Simulation summary

Zn3CaO4 (R3m) was studied in r2SCAN, where its hole mass (harmonic mean over directions) equals 1.102 m_e.
Within PBEsol, VMgNaO4 (Cmcm) is found to have a hole mass (harmonic mean over directions) of 2.666 m_e, a shear modulus (Hill average) of 45.35 GPa, a Young's modulus (Hill average) of 116.9 GPa, a Poisson's ratio (Hill average) of 0.289 and a longitudinal speed of sound in a polycrystal of 6.863 km/s.
Within r2SCAN+SOC, TlKRb2Cl4 (P2/m) (remark: doubtful) is found to have a hole mass (harmonic mean over directions) of 1.979 m_e.
Within PBEsol, ordered Hg0.5Zn0.5Se0.5S0.5 (Cc) (remark: doubtful: the gap is so narrow that the bands may be inverted) is found to have a hole mass (harmonic mean over directions) of 0.076 m_e.
ordered Mg0.2Cd0.8S (I-4) was studied in r2SCAN, where its hole mass (harmonic mean over directions) equals 0.445 m_e.
Sr4GeS5 (I4) was studied in TM (remark: doubtful: the cell isn't fully relaxed), where its hole mass (harmonic mean over directions) equals 1.657 m_e.
Within r2SCAN, CsNaCdS2 (I-4m2) is found to have a hole mass (harmonic mean over directions) of 0.927 m_e.
Within PBEsol, Al4GaP2N3 (C2) is found to have a hole mass (harmonic mean over directions) of 1.708 m_e, a shear modulus (Hill average) of 73.95 GPa, a Young's modulus (Hill average) of 188.1 GPa, a highest zone-centre vibration of the computed cell of 639.8 cm⁻¹, an energy of mixing from GaAl4P5 and GaAl4N5 in the I-4 structure of 157.0 meV/atom and a Poisson's ratio (Hill average) of 0.272.
Within LDA, PbSn4O9 (C2) is found to have a hole mass (harmonic mean over directions) of 2.206 m_e.
Within rVV10, AlTlZnS3Te (P1) (remark: doubtful) is found to have a hole mass (harmonic mean over directions) of 0.298 m_e.
Within PBEsol, Al6PAs5 (C222) is found to have a hole mass (harmonic mean over directions) of 0.249 m_e, a shear modulus (Hill average) of 40.39 GPa, a Young's modulus (Hill average) of 102.7 GPa, a Poisson's ratio (Hill average) of 0.271 and a Vickers hardness (empirical estimate) of 6.099 GPa.
ordered Mg0.5Zn0.5Se (R-3m) was studied in LDA (remark: doubtful: the gap is so narrow that the bands may be inverted), where its hole mass (harmonic mean over directions) equals 0.520 m_e.